Simulation summary

tetragonal GeHfZr (I4/mmm, no. 139) was studied in r²SCAN, where its formation energy per atom equals -0.68 eV/atom.
Within r²SCAN, tetragonal BaO$_2$Pd (P4/mmm, no. 123) is found to have a formation energy per atom of -1.76 eV/atom.
In the lab, MoO3 (orthorhombic MoO3 type, Pnma) shows a formation enthalpy of -180.3 kcal/mol (298 K). Within r2SCAN+rVV10, cubic MoO$_3$ (I23, no. 197) is found to have a formation energy per atom of -2.09 eV/atom.
rhombohedral Sb$_5$Sn$_4$Th (R$\bar{3}$m, no. 166) was studied in r²SCAN, where its formation energy per atom equals -0.13 eV/atom.